DFT results

formula; symmetry; case; method; remark; result
WCrO6; P4mm; -; PET-OMat-S (machine-learned potential); doubtful: it relaxed to a cell whose proportions differ from the given one's by over 8%; volume per atom 13 Å3/atom
WTeMo2O12; I4mm; +3% biaxial strain in the (001) plane; DFT-PBE; -; "E_strained − E_unstrained 37.30 meV atom⁻¹; mean in-plane stress (negative in compression) 13.63 GPa"